Calculated properties

substitutional Mg on the Mo site at the (112)[11̄0] symmetric tilt grain boundary of C11b MoSi₂ (solute coverage 2.44 atoms/nm²) was studied in PBEsol + Landauer transport (remark: the same calculation in r2SCAN missed its lab check on pure metals' clean boundaries; may not be converged; sensitive to the cell, as the crystal has few channels), where its additional specific resistance due to the solute equals -2.3 fΩ m², its RA equals 11.4 fΩ m², its mean electron reflectivity equals 62.1 % and its Landauer–Büttiker conductance per unit area equals 0.05464 ×10¹⁵ S/m².